ScWN3 (C2/c, no. 15) was studied in MS2, where its atomic volume equals 13.9 Å³/atom.
Within r²SCAN+U, V7(BO3)8 (P1) is found to have a density of 3.84 g cm⁻³ and a decomposition energy (negative if stable) of 60 meV atom⁻¹.
Ba8Ta7O24 (P-3m1, no. 164) was studied in DFT (r2SCAN), where its bulk elastic modulus equals 147 GPa.
PdPt3Pb4 (P21/m, no. 11) was studied in DFT (r2SCAN), where its ΔEf equals -0.24 eV per atom.
Within DFT (r2SCAN), the (211) face of MgZnSnO4 (I-42d, no. 122) (remark: may be polar) is found to have a surface energy σ of 1.67 J/m^2.
Within DFT (r2SCAN), Be2CO4 (R-3, no. 148) is found to have a r2SCAN high-frequency relative permittivity of 2.86.
Within r²SCAN+U, KFeSi3O8 (P3, no. 143) is found to have a net magnetic moment μ of 0.00 Bohr magnetons per atom.
Within r²SCAN+rVV10, the (011) face of NaSiSe2 (P2/m, no. 10) is found to have a surface energy σ of 0.45 J/m^2.